Computed values

Task: estimate the PET-OMAD-S (machine-learned potential) result for tetragonal Ca2PtSn in #123.
Answer: elastic stiffness constant C44 36.24 GPa, isotropic Poisson ratio (VRH) 0.258, longitudinal wave speed cL in a polycrystal 3.574 km/s, transverse sound velocity vt of the polycrystalline aggregate 2.043 km/s and Debye temperature derived from elastic moduli 236.1 K